Calculated properties

r2SCAN run on amorphous gallium-zinc oxide (1:2 Ga:Zn), Zn atom (bonded to 4 O; 2.40 Å from the defect) at interstitial H (charge -1; as a hydroxyl; nearest metals Zn at 2.4 Å, Zn at 2.5 Å, Ga at 2.6 Å, Zn at 2.7 Å and Ga at 3.2 Å) (remark: not checked against measurements; a learned potential made the glass; the structure isn't a minimum in HSE06; metals trap two of the electrons, and in HSE06 such forms are almost never as stable as charge +1; includes a lasting rearrangement of the glass; without the cell's charged background, about 0.2 eV higher per unit of positive charge; with the core hole its sign may differ) finished: Zn 1s binding energy shift without final-state effects, relative to the Zn average in the defect-free film = 0.02 eV, initial-state Zn 1s core-level binding energy shift relative to the same atom in the defect-free structure = 0.67 eV
r2SCAN run on amorphous indium-zinc oxide (2:1 In:Zn), Zn atom (neighbours O at 1.94, 1.95 and 2.01 Å; H at 1.66 Å; nearest metal In at 2.94 Å; 1.66 Å from the defect) at an O vacancy with one H 4.4 Å away (charge -1; as H on metal; the missing O was bonded to 2 In and 2 Zn; the metals nearest to the vacant site are In at 1.8 Å, In at 2.0 Å, Zn at 2.2 Å, Zn at 3.2 Å and In at 3.5 Å) (remark: not checked against measurements; a learned potential made the glass; the structure isn't a minimum in HSE06; it may ionize in a larger cell; metals trap two of the electrons, and in HSE06 such forms are almost never as stable as charge +1; without the cell's charged background, about 0.2 eV higher per unit of positive charge; with the core hole its sign may differ) finished: Zn 1s binding energy shift without final-state effects, relative to the Zn average in the defect-free film = 0.37 eV, initial-state Zn 1s core-level binding energy shift relative to the same atom in the defect-free structure = 0.37 eV
r2SCAN run on amorphous Ga-Zn oxide (Ga:Zn = 1:5), Zn atom (bonded to 4 O; 2.33 Å from the defect) at interstitial H (charge -1; as a hydroxyl; nearest metals Zn at 2.3 Å, Zn at 2.4 Å, Zn at 2.5 Å, Ga at 2.5 Å and Zn at 2.7 Å) (remark: not checked against measurements; a learned potential made the glass; metals trap two of the electrons, and in HSE06 such forms are almost never as stable as charge +1; includes a lasting rearrangement of the glass; without the cell's charged background, about 0.2 eV higher per unit of positive charge; with the core hole its sign may differ) finished: Zn 1s binding energy shift without final-state effects, relative to the Zn average in the defect-free film = 0.00 eV, initial-state Zn 1s core-level binding energy shift relative to the same atom in the defect-free structure = -0.41 eV
r2SCAN run on amorphous phase of In-Ga-Zn-O with 5:1:6 cation stoichiometry, Zn atom (neighbours O at 1.90, 1.96, 1.98 and 1.98 Å; nearest metal In at 3.06 Å; 2.43 Å from the defect) at interstitial H (charge +1; as a hydroxyl; nearest metals Zn at 2.4 Å, Zn at 2.4 Å, In at 2.6 Å, Ga at 2.7 Å and In at 2.9 Å) (remark: not checked against measurements; a learned potential made the glass; without the cell's charged background, about 0.2 eV higher per unit of positive charge; with the core hole its sign may differ) finished: Zn 1s binding energy shift without final-state effects, relative to the Zn average in the defect-free film = 0.34 eV, initial-state Zn 1s core-level binding energy shift relative to the same atom in the defect-free structure = 0.85 eV
r2SCAN run on amorphous indium-zinc oxide (1:5 In:Zn), Zn atom (bonded to 5 O; 3.75 Å from the defect) at an O vacancy (charge 0; the missing O was bonded to 1 In and 3 Zn; nearest metals Zn at 1.7 Å, Zn at 1.9 Å, Zn at 2.0 Å, In at 2.6 Å and Zn at 3.1 Å) (remark: not checked against measurements; a learned potential made the glass; it may ionize in a larger cell; with the core hole its sign may differ) finished: Zn 1s binding energy shift without final-state effects, relative to the Zn average in the defect-free film = 0.05 eV, initial-state Zn 1s core-level binding energy shift relative to the same atom in the defect-free structure = 0.12 eV
r2SCAN run on amorphous indium-zinc oxide (1:3 In:Zn), Zn atom (bonded to 4 O; 3.96 Å from the defect) at interstitial H (charge -1; as a hydroxyl; nearest metals Zn at 2.4 Å, Zn at 2.9 Å, In at 2.9 Å, Zn at 2.9 Å and In at 3.0 Å) (remark: not checked against measurements; a learned potential made the glass; it may ionize in a larger cell; metals trap two of the electrons, and in HSE06 such forms are almost never as stable as charge +1; includes a lasting rearrangement of the glass; without the cell's charged background, about 0.2 eV higher per unit of positive charge; with the core hole its sign may differ) finished: Zn 1s binding energy shift without final-state effects, relative to the Zn average in the defect-free film = -0.03 eV, initial-state Zn 1s core-level binding energy shift relative to the same atom in the defect-free structure = -0.19 eV
r2SCAN run on amorphous phase of In-Ga-Zn-O with 10:1:1 cation stoichiometry, Zn atom (neighbours O at 2.01, 2.02, 2.03, 2.08 and 2.44 Å; nearest metal Zn at 2.79 Å), defect-free, quenched sample 6 (remark: not checked against measurements; a learned potential made the glass) finished: Zn 1s binding energy shift without final-state effects, relative to the Zn average in the defect-free film = -0.01 eV
r2SCAN run on amorphous gallium-zinc oxide (1:1 Ga:Zn), Zn atom (bonded to 4 O and 1 H; to 4 O without the defect; 1.73 Å from the defect) at an O vacancy with one H 2.2 Å away (charge -1; as H on metal; the missing O was bonded to 2 Ga and 2 Zn; the metals nearest to the vacant site are Ga at 1.4 Å, Ga at 1.6 Å, Zn at 2.1 Å, Zn at 2.6 Å and Zn at 2.7 Å) (remark: not checked against measurements; a learned potential made the glass; metals trap two of the electrons; without the cell's charged background, about 0.2 eV higher per unit of positive charge; with the core hole its sign may differ) finished: Zn 1s binding energy shift without final-state effects, relative to the Zn average in the defect-free film = 0.08 eV, initial-state Zn 1s core-level binding energy shift relative to the same atom in the defect-free structure = -0.14 eV
r2SCAN run on amorphous indium-zinc oxide (5:1 In:Zn), Zn atom (bonded to 3 O; to 4 O without the defect; 2.30 Å from the defect) at interstitial H (charge -1; as a hydroxyl; nearest metals Zn at 2.3 Å, Zn at 2.6 Å, In at 2.7 Å, In at 2.7 Å and In at 3.0 Å) (remark: not checked against measurements; a learned potential made the glass; it may ionize in a larger cell; metals trap two of the electrons, and in HSE06 such forms are almost never as stable as charge +1; includes a lasting rearrangement of the glass; without the cell's charged background, about 0.2 eV higher per unit of positive charge; with the core hole its sign may differ) finished: Zn 1s binding energy shift without final-state effects, relative to the Zn average in the defect-free film = 0.70 eV, initial-state Zn 1s core-level binding energy shift relative to the same atom in the defect-free structure = 0.33 eV
r2SCAN run on amorphous phase of In-Ga-Zn-O with 2:1:3 cation stoichiometry, Zn atom (with a share of the trapped electrons; neighbours O at 1.94, 1.97 and 2.35 Å; nearest metal Ga at 2.39 Å; 3.24 Å from the defect) at an O vacancy holding one H (charge -1; as H on metal; the missing O was bonded to 1 In and 3 Zn; nearest metals Zn at 2.0 Å, Zn at 2.2 Å, In at 2.2 Å, Zn at 2.4 Å and Zn at 3.2 Å) (remark: not checked against measurements; a learned potential made the glass; it may ionize in a larger cell; metals trap two of the electrons, and in HSE06 such forms are almost never as stable as charge +1; without the cell's charged background, about 0.2 eV higher per unit of positive charge; with the core hole its sign may differ) finished: Zn 1s binding energy shift without final-state effects, relative to the Zn average in the defect-free film = 0.64 eV, initial-state Zn 1s core-level binding energy shift relative to the same atom in the defect-free structure = 0.17 eV
r2SCAN run on amorphous In-Ga-Zn oxide (In:Ga:Zn = 1:1:2), Zn atom (bonded to 4 O; 3.07 Å from the defect) at interstitial H (charge +1; as a hydroxyl; nearest metals Zn at 2.5 Å, Zn at 2.5 Å, In at 2.7 Å, In at 2.7 Å and In at 2.7 Å) (remark: not checked against measurements; a learned potential made the glass; includes a lasting rearrangement of the glass; without the cell's charged background, about 0.2 eV higher per unit of positive charge; with the core hole its sign may differ) finished: Zn 1s binding energy shift without final-state effects, relative to the Zn average in the defect-free film = 0.06 eV, initial-state Zn 1s core-level binding energy shift relative to the same atom in the defect-free structure = 0.28 eV
r2SCAN run on amorphous gallium-zinc oxide (2:1 Ga:Zn), Zn atom (bonded to 4 O; 2.59 Å from the defect) at an O vacancy holding one H (charge +1; as H on metal; the missing O was bonded to 2 Ga and 2 Zn; nearest metals Ga at 1.7 Å, Ga at 2.2 Å, Zn at 2.5 Å, Zn at 2.5 Å and Zn at 2.9 Å) (remark: not checked against measurements; a learned potential made the glass; without the cell's charged background, about 0.2 eV higher per unit of positive charge; with the core hole its sign may differ) finished: Zn 1s binding energy shift without final-state effects, relative to the Zn average in the defect-free film = 0.13 eV, initial-state Zn 1s core-level binding energy shift relative to the same atom in the defect-free structure = 0.17 eV
r2SCAN run on low-density amorphous InGaZnO4 (4.75 g/cm³), Zn atom (bonded to 4 O; 3.14 Å from the defect) at an O vacancy (charge 0; the missing O was bonded to 2 In and 1 Ga; nearest metals Ga at 1.4 Å, In at 2.0 Å, In at 2.0 Å, Ga at 3.1 Å and Zn at 3.1 Å) (remark: not checked against measurements; a learned potential made the glass; with the core hole its sign may differ) finished: Zn 1s binding energy shift without final-state effects, relative to the Zn average in the defect-free film = -0.45 eV, initial-state Zn 1s core-level binding energy shift relative to the same atom in the defect-free structure = 0.19 eV
r2SCAN run on amorphous indium-zinc oxide (1:2 In:Zn), Zn atom (bonded to 4 O; 3.44 Å from the defect) at interstitial H (charge -1; as a hydroxyl; nearest metals In at 2.4 Å, Zn at 2.5 Å, Zn at 2.5 Å, In at 2.6 Å and Zn at 3.4 Å) (remark: not checked against measurements; a learned potential made the glass; it may ionize in a larger cell; metals trap two of the electrons, and in HSE06 such forms are almost never as stable as charge +1; without the cell's charged background, about 0.2 eV higher per unit of positive charge; with the core hole its sign may differ) finished: Zn 1s binding energy shift without final-state effects, relative to the Zn average in the defect-free film = -0.08 eV, initial-state Zn 1s core-level binding energy shift relative to the same atom in the defect-free structure = 0.05 eV
r2SCAN run on amorphous gallium-zinc oxide (5:1 Ga:Zn), Zn atom (bonded to 5 O; 3.23 Å from the defect) at interstitial H (charge +1; as a hydroxyl; nearest metals Ga at 2.4 Å, Zn at 2.6 Å, Ga at 2.6 Å, Zn at 3.1 Å and Ga at 3.1 Å) (remark: not checked against measurements; a learned potential made the glass; includes a lasting rearrangement of the glass; without the cell's charged background, about 0.2 eV higher per unit of positive charge; with the core hole its sign may differ) finished: Zn 1s binding energy shift without final-state effects, relative to the Zn average in the defect-free film = -0.02 eV, initial-state Zn 1s core-level binding energy shift relative to the same atom in the defect-free structure = 0.10 eV
r2SCAN run on amorphous phase of In-Ga-Zn-O with 1:4:1 cation stoichiometry, Zn atom (bonded to 4 O; 3.23 Å from the defect) at an O vacancy holding one H (charge -1; as H on metal; the missing O was bonded to 2 Ga and 1 Zn; nearest metals Ga at 1.5 Å, Ga at 1.5 Å, Zn at 2.1 Å, Zn at 3.5 Å and Zn at 3.6 Å) (remark: not checked against measurements; a learned potential made the glass; metals trap two of the electrons, and in HSE06 such forms are almost never as stable as charge +1; without the cell's charged background, about 0.2 eV higher per unit of positive charge; with the core hole its sign may differ) finished: Zn 1s binding energy shift without final-state effects, relative to the Zn average in the defect-free film = -0.10 eV, initial-state Zn 1s core-level binding energy shift relative to the same atom in the defect-free structure = -0.02 eV